Calculated properties

With rVV10, we obtain for ZrPt₂S₅Se (space group P3m1, no. 156) a Voigt–Reuss–Hill shear modulus of 31.74 GPa, a Hill-averaged Young's modulus of 78.03 GPa, a c11 of 162.1 GPa, a c12 of 43.61 GPa and a c13 of 21.59 GPa.
Calculations on Be₂Cd₂HgSe₅ (space group R3m, no. 160) with DFT (PBEsol) yield a Voigt–Reuss–Hill shear modulus of 19.56 GPa, a Hill-averaged Young's modulus of 52.64 GPa, a c11 of 77.04 GPa, a c12 of 38.12 GPa and a c13 of 42.53 GPa.